formula & symmetry & system & method & remark & result \\
\hline
Na$_{3}$Sr$_{3}$AsSb$_{2}$ & P$\bar{6}$2m, no. 189 & at 3 GPa & r2SCAN & - & unit-cell edge length a 7.914 angstrom; unit cell dimension c 4.676 angstrom; ρ 4.257 g/cm3; ⟨d$_{NN}$⟩ 3.081 angstrom; shortest Na–neighbor distance in the first coordination shell 2.979 angstrom; distance from Na to its farthest first-shell neighbor 3.702 angstrom \\
YNi2Al & P63/mmc & - & r2SCAN & - & D(E) averaged from about 0.2 eV below to about 0.2 eV above E$_{F}$ 0.543 states/eV per atom \\
Ti$_{3}$Zn$_{2}$Si & P4/mmm, no. 123 & - & PBEsol & - & D(E) averaged from about 0.2 eV below to about 0.2 eV above E$_{F}$ 0.912 states/eV per atom; polarization-averaged intraband plasma energy 4.310 eV; Drude ħω_p (ab-plane component) 4.965 eV; Drude ħω_p (c-axis component) 2.538 eV; direction-averaged ρλ 9.800 10⁻¹⁶ Ω m²; ρ$_{0λ}$ within the basal plane 7.320 10⁻¹⁶ Ω m² \\
CoCu$_{2}$In$_{2}$ & P3m1, no. 156 & at 16 GPa & HSE06 & doubtful & spin polarization ratio near the Fermi energy -6.23 % \\
PbSnSe2 & R3m & - & LDA & - & atomic volume 27.2 A^3/atom \\
Ir3Pb2Al & P4/mmm & - & r2SCAN & - & atomic volume 17.2 A^3/atom \\
PdMg$_{5}$ & P$\bar{6}$2m, no. 189 & - & r2SCAN & - & ρ$_{ab}$ (phonon-limited, 300 K) 6.769 micro-ohm cm; phonon-limited resistivity along the c axis at 300 K 6.117 micro-ohm cm; e-ph coupling constant 0.266; mean free path of electrons at 300 K 17.35 nm \\
beta-Be$_{3}$N$_{2}$ & - & +2.4% biaxial strain in the (0001) plane & PBEsol & without LO-TO splitting & highest phonon wavenumber at q = 0 (without LO–TO splitting) 1124 1/cm \\
HfSbBi & P4/nmm, no. 129 & - & revTPSS & - & D(E) averaged from about 0.4 eV below to about 0.4 eV above E$_{F}$ 0.344 states/eV per atom \\
TiTa$_{2}$Nb$_{3}$ & P4/mmm, no. 123 & -1.5% uniaxial strain along [110] & PBEsol & - & lowest optical phonon frequency at Γ (imaginary shown as negative) 52.18 1/cm \\
Si$_{3}$C & Imm2, no. 44 & -3% biaxial strain in the (001) plane & vdW-DF3-opt2 & - & D(E) averaged from about 0.2 eV below to about 0.2 eV above E$_{F}$ 0.206 states/eV per atom; strain energy 17.86 meV atom⁻¹; half-trace of the in-plane stress tensor (compression negative) -6.132 GPa \\
Ti$_{3}$W & Immm, no. 71 & - & WC & - & D(E) averaged from about 0.2 eV below to about 0.2 eV above E$_{F}$ 1.386 states/eV per atom; average Fermi velocity 2.652 10⁵ m/s \\